crystal & symmetry & method & remark & result & expt. \\
\hline
Sn2AuNi & P-3m1 & DFT (r2SCAN) & metallic, and in good metals electrons carry most of the heat & κel at 300 K from the Wiedemann–Franz relation 68 W/(m·K); Pugh's ratio B/G 2.75; longitudinal elastic wave velocity (vl) 3.95 km/s; shear sound velocity 1.95 km/s; average sound velocity 2.19 km/s; Debye temperature θD 242 K; minimum phonon thermal conductivity 0.60 W/(m·K) & - \\
cubic CrLaO3 & - & DFT (r2SCAN) & - & AFM–PM transition temperature TN 367 K; TMF 520 K; Curie–Weiss temperature -589 K; spin-wave bandwidth 92 meV; maximum magnon velocity 31 km/s & CrLaO3 (Pnma): Néel temperature = 282 K (Cr sublattice ordering); CrLaO3 (orthorhombic distorted perovskite, Pnma): Curie-Weiss temperature = -430 K (magnetic susceptibility) \\
RhRuCr2 & Cm & DFT (r2SCAN) & - & net magnetic moment μ 0.04 μB/atom & - \\
IrCrLaO6 & P-31c & r²SCAN+U & - & mean Bader charge on lanthanum atoms 2.30 e; mean Bader charge on chromium atoms 1.95 e; mean Bader charge on iridium atoms 2.21 e; mean Bader charge on oxygen atoms -1.08 e & - \\
RbCuSe4 & P212121 & r²SCAN+rVV10 shifted to the HSE06 gap & - & refractive index extrapolated to infinite wavelength 2.79; high-frequency relative permittivity 7.78; index of refraction at 589 nm 3.18; Δn(λ → ∞) 0.762; double refraction for 589 nm light 0.828; threshold energy for direct absorption of 1 per micrometer 1.89 eV & - \\
C10H14Cl2F5N3Ti & C2/c & r²SCAN+rVV10 & - & hull distance 392 meV per atom; cohesive energy Ec 4.46 eV/atom; ρ_calc 1.78 g/cm^3 & - \\
C6H16N2O6P2Pb & C2/c & r²SCAN+rVV10 & - & electron band mass 2.50 m_0 & - \\
IrS2H & P2_1/m & r²SCAN+rVV10 & - & effective hole mass along a direction tilted 9° from the c axis 0.85 m_0; b-axis hole mass mh,b 1.0 m_0; mh* (9° from a*) 1.3 m_0 & - \\